Calculated properties

rhombohedral Al₄C₃, +2.25% shear strain between [0001] and [11-20]
functional: r²SCAN+rVV10
direction-averaged hole mass m_h (harmonic mean): 0.743 m_e
elastic strain energy: 2.067 meV atom⁻¹
stress in shear: 2.607 GPa